First-principles data

amorphous InGaZnO4 of low density (5.53 g/cm³), hydroxyl's O at an O vacancy holding two H (charge +2)
functional: LAK on r²SCAN geometries
remark: such values missed their lab check; a learned potential made the glass; some sites include a lasting rearrangement of the glass
size of the quadrupole coupling C_Q of ¹⁷O (mean over 8 sites): 5.92 MHz
size of the quadrupole coupling C_Q of ¹⁷O (lowest of 8 sites): 4.34 MHz
size of the quadrupole coupling C_Q of ¹⁷O (highest of 8 sites): 7.04 MHz
scatter (1σ) of the size of the quadrupole coupling C_Q of ¹⁷O (over 8 sites): 0.94 MHz